r²SCAN+rVV10 gives imidazole adsorbed on bare monoclinic WO3(001) (coverage 0.92 per nm², intact) a shortest bond from adsorbate N to surface W of 2.29 Å and a largest change in C-N bond length on adsorption of -0.021 Å.